First-principles data

[GGA-PBEsol] Be2CuPt (I4/mmm): density = 10.97 g/cm³, states at Fermi level = 0.31 per eV per atom
[HSE] Cs2Se4SnZn (I-42m): computed least direct gap = 2.69 eV
[HSE] aluminium arsenate (I-4): computed least direct gap = 6.61 eV
[r²SCAN] BrSZr (Pmmn): least plasma energy over polarisations = 0.58 eV, share of sunlight that a flat surface absorbs = 58 %, plasmonic quality −ε1/ε2 at 633 nm = 0.00, reflectance at 633 nm = 40 %, transmittance of daylight through a film 10 nm thick = 85 %
[DD-RSH-CAM with spin-orbit coupling] AsGa2H2Sr (P1): computed excess of the least direct gap over the band gap by DD-RSH-CAM = 0.01 eV
[r²SCAN] RhSbSc (Pnma): share of sunlight that a flat surface absorbs = 52 %, plasmonic quality −ε1/ε2 at 633 nm = 0.00, reflectance at 633 nm = 43 %
[r²SCAN] ordered BaIn1.5Ga2.5 (P-4m2): density = 6.41 g/cm³, energy above competing phases = 10 meV/atom, cohesive energy = 3.05 eV/atom, states at Fermi level = 0.22 per eV per atom
[HSE] SrLaAlSnO6 (R3): computed band gap = 5.43 eV
[HSE] Si4B2As4O17 (Cm): computed band gap = 5.37 eV
[r²SCAN] AuInTa6 (Pm-3) (remark: the magnetic order is undecided): largest atomic moment = 0.13 μB, magnetisation = 0.12 T, size of the spin polarisation at Fermi level = 6 %, lead of parallel spins over the best other order = 2 meV per magnetic atom
[r²SCAN] Pd3Be (Pnma): volume = 13.2 Å³/atom
[r²SCAN] Ge12Pt4Sr (Im-3): energy of formation = -0.35 eV/atom